[r2SCAN+rVV10] molybdenum mononitride in P6₃/mmc: near-Fermi-level density of states (DOS, window half-width ≈ 0.4 eV) = 0.390 states/eV per atom
[PBEsol] LaAuGa₂Al₄ in P4/mmm, Cd_Ga, substitution level 1/8: near-Fermi-level density of states (DOS, window half-width ≈ 0.4 eV) = 0.259 states/eV per atom
[PBEsol+SOC] MgAg₂Zn in Fm-3m, Ga_Mg, substitution level 1/8: near-Fermi-level density of states (DOS, window half-width ≈ 0.4 eV) = 0.261 states/eV per atom
[HSE12s] MgCu₅ in P6/mmm: near-Fermi-level density of states (DOS, window half-width ≈ 0.4 eV) = 0.263 states/eV per atom